r2SCAN run on Ho3Cu4Ge4 (Immm) (remark: metallic, and in good metals electrons carry most of the heat) finished: electronic thermal conductivity by Wiedemann Franz at 300 K = 35 W/(m K), bulk over shear modulus = 1.45, longitudinal sound speed = 4.82 km/s, transverse sound speed = 2.89 km/s, mean sound speed = 3.20 km/s, Debye temperature = 369 K, minimum lattice thermal conductivity = 0.89 W/(m K)
r2SCAN run on FeMoTi2 (#123) finished: colour CIELAB (L*) = 78, colour CIELAB (a*) = 0.00, colour CIELAB (b*) = 1, colour CIELAB (C*) = 1
r2SCAN run on ZnAgPd2Sc4 (#166) finished: electrons per atom (filled shells, Sc 3d) = 1.9, band centre from the Fermi level (filled shells, Sc 3d) = -1.95 eV, electrons per atom (filled shells, Pd 4d) = 9.3, band centre from the Fermi level (filled shells, Pd 4d) = -3.53 eV, electrons per atom (filled shells, Ag 4d) = 9.7, band centre from the Fermi level (filled shells, Ag 4d) = -5.60 eV
r2SCAN+U run on 4H-MnBaO3 finished: energy above hull = 10 meV/atom, density = 6.26 g/cm³; vs expt.: MnBaO3 (β, hexagonal, P63/mmc): density 6.07 g/cm³ (pycnometry)